bare Ge(100) p(2×2) surface with tilted dimers, O atom (bonded to H and C) of intact adsorbed HCOOH, coverage = 0.78/nm2 by r2SCAN on r2SCAN+rVV10 geometries -> Bader charge of O (ground state) -1.19 e
clean (100)-oriented TiN surface, full inhibitor layer of butanal (bound by butanal → C4H7O* + ½ H2), 1.78 nm² surface unit cell, packing density 5.6 molecules/nm² by RPBE//r2SCAN+rVV10 (remark: r2SCAN+rVV10 missed its lab check on layers' densities and losses) -> mean reaction energy per molecule 0.05 eV, reaction energy of putting back the most weakly held molecule 1.36 eV
Ir in Fm-3m, no. 225, Ge_Ir at the unstable stacking fault along the 1/6[11-2] slip path on (111) by PBEsol on r2SCAN geometries (remark: not checked against measurements) -> segregation energy (on the site nearest the fault plane, negative if bound) -0.274 eV
InGaZnO4 in the amorphous phase, Ga atom (bonded to 4 O; 3.05 Å from the defect) at an O vacancy holding one H (charge -1; as H on metal; the missing O was bonded to 3 In and 1 Ga; nearest metals Ga at 2.0 Å, Ga at 2.2 Å, In at 2.3 Å, In at 2.3 Å and In at 2.9 Å) by r2SCAN meta-GGA (remark: such values missed their lab check; a learned potential made the glass; metals trap two of the electrons, and in HSE06 such forms are almost never as stable as charge +1; includes a lasting rearrangement of the glass; the sign means little, as η is near 1) -> quadrupole coupling C_Q of ⁷¹Ga -11.6 MHz, field-gradient asymmetry η 0.94
hydroxylated α-cristobalite SiO2(101) (4.9 OH/nm², single silanols), etch step (*O)3Si(CF3) + HCl(g) → (*O)2SiCl(CF3) + *OH (HCl breaking the Si-O back bond), 1.63 nm² supercell by transition-state theory on r2SCAN+rVV10 (remark: this method missed its lab check on barriers) -> log10 of the rate of crossing the barrier in s⁻¹ (from the gas at 1 Torr, per free site, 25 °C) -19.7, log10 of the rate of crossing the barrier in s⁻¹ (from the gas at 1 Torr, per free site, 250 °C) -10.4, log10 of the rate of crossing the barrier in s⁻¹ (from the gas at 1 Torr, per free site, 600 °C) -5.3, log10 of the rate constant of crossing the barrier in s⁻¹ (from the adsorbed state, 25 °C) -16.4, log10 of the rate constant of crossing the barrier in s⁻¹ (from the adsorbed state, 250 °C) -4.4, log10 of the rate constant of crossing the barrier in s⁻¹ (from the adsorbed state, 600 °C) 1.9
amorphous multicomponent oxide with In, Ga and Zn cations in a mole ratio of 1:2:1, Ga atom (bonded to 4 O; 3.41 Å from the defect) at an O vacancy (charge +2; the missing O was bonded to 3 Ga; nearest metals Ga at 2.5 Å, Ga at 2.7 Å, Ga at 3.3 Å, Zn at 3.3 Å and Zn at 3.4 Å) by r2SCAN meta-GGA (remark: such values missed their lab check; a learned potential made the glass; includes a lasting rearrangement of the glass) -> quadrupole coupling C_Q of ⁷¹Ga -21.7 MHz, field-gradient asymmetry η 0.40
dissociative (e,2e) reaction of gas-phase SnHI3 leading to neutral SnHI2 and the I⁺ ion by PBE0-D3(BJ)//ωB97X-D3(BJ) (remark: not checked against measurements) -> thermochemical threshold energy at 0 K 12.84 eV
CH3CHCH2* → CH2CHCH2* + H* on Co(0001) by r2SCAN+rVV10//rev-vdW-DF2 (remark: not checked against measurements) -> reaction energy (each species adsorbed separately) -0.56 eV